Calculated properties

According to r2SCAN on r2SCAN+rVV10 geometries, a surface Cu atom (bonded to 11 Cu, and to Al of the adsorbate; 1.1 Å below the adsorbate-free surface's top heavy atom) beside the adsorbed product of the step AlMe3 → AlMe2* + Me* on bare Cu(110) (coverage 0.93 per nm²) (remark: the product may have lower forms) has a Bader charge of Cu (ground state) of -0.25 e and a Bader charge of Cu (with the core hole, counting its charge) of 0.34 e.
According to r2SCAN, Sr on Hf's site next to interstitial Cu in monoclinic HfO2 (space group P21/c) (charge -1, atom: Cu with 5 O at 1.95 to 2.53 Å and 3 Hf at 2.49 to 2.78 Å, part of the defect) has a Bader charge of Cu (ground state) of 0.64 e.